At the B3LYP-D4/C-PCM level, the first intermediate in the aqueous cleavage of the Si-N bond of Si(NH2)2F-N(SiH3)2 (a cluster model of silicon nitride) by H3PO4 with H3O⁺ (3 further explicit waters, etchant at 1 mol/L, its parts already together, associative path; at this point: adduct) shows a Si-N distance (bond to the leaving group) of 1.734 Å, a Si-O distance (new bond) of 1.841 Å and an angle between the new bond and the bond to the leaving group of 90 degrees.
According to PBEsol ΔSCF on HSE06 geometries, a Ga atom (bonded to 4 O at 1.79 to 1.92 Å; 2.7 Å from the defect's centre; 6.8 Å into the amorphous InGaZnO4 from the interface) at an O vacancy (charge +2; 6.3 Å into the amorphous InGaZnO4 from the interface) in a stack of bilayer of a-HfO2 on top of a-InGaZnO4 (remark: atoms' shifts narrowly missed their lab check; one small model of the interface; includes a wider rearrangement of the stack; atoms move off their sites) has a core-level Ga 2p binding-energy shift (relative to the same atom without the defect) of 0.26 eV, an initial-state part of the Ga 2p shift (relative to the same atom without the defect) of 0.37 eV and a final-state (screening) part of the Ga 2p shift (relative to the same atom without the defect) of -0.11 eV.
According to GGA-PBEsol, the band of the bend of OH bonded to two Al (the 2nd highest in wavenumber of 4 such; one mode per cell) at the reacting site after the step O-SiMe3* + AlMe3 → O-AlMe2* + SiMe4 (earlier: SiMe3(NMe2) binds at O-H and loses NMe2 as HNMe2) on hydroxylated α-Al2O3(0001), with 15.3 bridging OH per nm² (1.4 nm² cell) (remark: not checked against measurements; the product may have lower forms) has an infrared intensity (per cell, field normal to the surface) of 29 km/mol.
At the RPBE//r²SCAN+rVV10 level, the removal of one surface atom as Co(g) on initially bare CoSi2(111), ending in a Si-Co-Si trilayer, after adsorbing 8.2 I per nm² (1.10 nm² cell) (remark: not checked against measurements; an upper bound) shows a removal energy (at the easiest site found, with any ligands taken from the surface) of 5.81 eV.
At the GGA-PBEsol level, cubic BaF2 [Fm-3m] (fluorite structure, uniaxial tension along [110], all other stress components relaxed) (remark: the same calculation in r2SCAN missed its lab check; in r2SCAN an instability sets in before the peak) shows an ideal tensile strength (first peak of the true stress) of 8.75 GPa.
At the HSE level, an arsenic atom occupying a sulfur lattice site in cubic ordered ZnSe0.25S0.75 [P-43m] (alloy with ordered site occupancies) (remark: not checked against measurements) shows a lowest stable charge of -1 e.
According to rev-vdW-DF2, H2O* + O* → 2 OH* on Ru(10-15) with 8.9 O/nm² precoverage (slab area 1.35 × 10⁻¹⁴ cm² per cell) (remark: not checked against measurements; the layer rearranges into a higher form than its reference, and a lower one may exist; the search may have missed a lower arrangement of the layer) has a reaction energy (each species adsorbed separately) of -0.14 eV.
At the HSE06 on r²SCAN geometries level, a Ga atom (neighbours O at 1.83, 1.84, 1.85 and 1.86 Å; nearest metal Ga at 2.99 Å; 4.79 Å from the defect) at an O vacancy holding one H (charge 0; as H on metal; the missing O was bonded to 1 Ga and 3 Zn; nearest metals Zn at 1.8 Å, Ga at 1.9 Å, Zn at 1.9 Å, Zn at 2.0 Å and Zn at 3.7 Å) in amorphous ternary oxide containing gallium and zinc in a mole ratio of 1 to 1 (remark: a learned potential made the glass; it may ionize in a larger cell; this form is never the stable one in HSE06) shows a net s spin on the atom (in its PAW sphere) of 0.004 electrons, a net p spin on the atom (in its PAW sphere) of 0.003 electrons and a net d spin on the atom (in its PAW sphere) of 0.001 electrons.
At the r²SCAN molecular dynamics level, one impact of a neutral 25 eV Xe atom on initially bare Si(100), with buckled dimers (p(2×2)), after adding 10.2 Cl per nm² (incident along the normal, on a line that passes 1.55 Å from Cl 0.7 Å below the top and 1.81 Å from Cl 1.9 Å below the top, slab at 0 K, at the moment of the greatest force on the projectile) (remark: one trajectory, not a mean) shows a force on the projectile of 10.9 eV/Å, a distance from the projectile to the nearest Cl atom of 2.29 Å, a depth of the projectile (below the host's highest atom, negative above it) of -0.54 Å and a kinetic energy of the projectile of 18.66 eV.
According to GGA-PBEsol, the band of the O-H stretch of OH bonded to three Hf (one mode per cell) at the reacting site before the step O-H* + O-HfCl3* → (O)2HfCl2* + HCl (earlier: HfCl4 binds at O-H and loses Cl as HCl; one surface proton had also moved) on hydroxylated m-HfO2(001) with 7.6 bridging OH/nm² (computational cell 1.1 nm² in area) (remark: not checked against measurements) has an infrared intensity (per cell, field normal to the surface) of 0.1 km/mol.
At the optB88-vdW//rev-vdW-DF2 level, the reaction SiH3Cl* → SiH3* + Cl* on Si-terminated Mo3Si(110) precovered with 3.7 N(CH3)2 per nm² (1.35 nm² cell) (remark: the same calculation in rev-vdW-DF2 missed its lab check on clean surfaces' barriers; the layer rearranges into a higher form than its reference, and a lower one may exist; the search may have missed a lower arrangement of the layer) shows a reverse activation barrier from the separately adsorbed products of 0.23 eV, an energy of the transition state relative to the gas-phase reactant of -0.74 eV and an energy of the transition state less that on the clean surface, both relative to the gas of 0.45 eV.
At the PBEsol on rescaled r²SCAN geometries level, Br trapped at a vacancy of N in Ta2N [P-31m] (the lowest of the inequivalent N sites, Br next to 6 Ta and 3 N, including the vacancy's formation, Br taken from HBr with release of H2, removed N referred to the pure element) (remark: not checked against measurements) shows a solution energy (without zero-point energy) of 8.90 eV and a solution energy (with zero-point energy from r2SCAN) of 8.92 eV.
According to rev-vdW-DF2, the band of the antisymmetric Ru-C stretch of CH bonded to two C and Ru (mixed with the skeletal bend at CH bonded to two C and Ru; one mode per cell) at the reacting site after the step Ru(chd)(CO)3 → Ru(chd)(CO)2* + CO (chd = 1,3-cyclohexadiene) on β-Si3N4(0001) functionalized with NH2 at 6.0/nm² and NH at 6.0/nm² (computational cell 1.5 nm² in area) (remark: the product may have lower forms) has a mean length of the stretching bonds of 2.207 Å.
At the G0W0@ωB97X-D3(BJ)//ωB97X-D3(BJ) level, gaseous acac (name: the neutral radical of the acetylacetonato ligand) (remark: not checked against measurements) shows a binding energy of occupied level 19 (counted from the highest, with levels of like energy grouped) of 17.9 eV, a binding energy of occupied level 20 (counted from the highest, with levels of like energy grouped) of 19.6 eV, a binding energy of occupied level 21 (counted from the highest, with levels of like energy grouped) of 23.2 eV, a binding energy of occupied level 22 (counted from the highest, with levels of like energy grouped) of 24.4 eV, a binding energy of occupied level 23 (counted from the highest, with levels of like energy grouped) of 25.3 eV and a binding energy of occupied level 24 (counted from the highest, with levels of like energy grouped) of 32.3 eV.
According to B3LYP-D4/C-PCM, the GeF3-NH2 + OH⁻ reaction in water (Ge–N cleavage, cluster model of an oxidized Ge nitride surface) (3 additional explicit H₂O, etchant at 1 mol L⁻¹, associative reaction path) (remark: this method missed its lab check) has a Gibbs energy rise at 25 °C (between the two points that set ωB97M-V's barrier) of 49.6 kJ/mol.
At the rev-vdW-DF2 level, an ordered monolayer of the carboxylic acid C7H5F9O2 (R-COOH → RCOO* + ½ H2, R = 1H,1H,2H,2H-perfluorohexyl) on bare W(110) (2.83 molecules per nm², 1 per cell) (remark: not checked against measurements; a carboxylate has bent over, and binds through its carbon too) shows a reaction energy per molecule (from the uncoated surface and the gas, negative if favourable) of -2.56 eV and a reaction energy per area (from the uncoated surface and the gas, negative if favourable) of -7.3 eV/nm².